First-principles data

Crystal, Space group, System, Theory, Remark, Ballistic conductance (Fermi level shifted by -0.2 eV) [G₀], Ballistic conductance (Fermi level shifted by -0.1 eV) [G₀], Ballistic conductance (Fermi level shifted by +0.1 eV) [G₀], Ballistic conductance (Fermi level shifted by +0.2 eV) [G₀]
Cu2Al3, P-3m1, "free-standing 0.74 nm diameter [10-10] nanowire, 21 atoms per repeat, as Al13Cu8, 300 K, current along the wire", RPBE on rescaled r2SCAN geometries, not checked against measurements; partly reconstructed from the ideal cut, 2.62, 3.75, 2.19, 2.58